When an ordered monolayer of the carboxylic acid C8H8O2 (R-COOH → RCOO* + H*, R = benzyl, H* on a surface anion) on clean rutile TiO2(110) (2.61 molecules/nm², 1 per cell) is calculated with optB88-vdW on rev-vdW-DF2 geometries (remark: not checked against measurements; sensitive to the slab's thickness), the per-molecule reaction energy ΔEr (from the uncoated surface and gaseous reactant, ΔEr < 0 favorable) is -2.47 eV.
When an ordered monolayer of the alcohol C8H18O (R-OH → RO* + H*, R = octyl, H* on a surface anion) on bare wurtzite ZnO(10-10) (3.98 molecules per nm², 2 per cell) is calculated with r2SCAN+rVV10 on rev-vdW-DF2 geometries (remark: not checked against measurements; protons moved, so the layer isn't quite the equation's product), the per-molecule reaction energy ΔEr (from the uncoated surface and gaseous reactant, ΔEr < 0 favorable) is -2.09 eV.
We ran optB88-vdW on rev-vdW-DF2 geometries on an ordered monolayer of the sulfonic acid C10H5F17O3S (R-SO3H → RSO3* + H*, R = 1H,1H,2H,2H-perfluorodecyl, H* on a surface anion) on pristine AlN(10-10) (2.16 molecules/nm², 1 per cell) (remark: not checked against measurements) and found that its per-molecule reaction energy ΔEr (from the uncoated surface and gaseous reactant, ΔEr < 0 favorable) is -6.16 eV.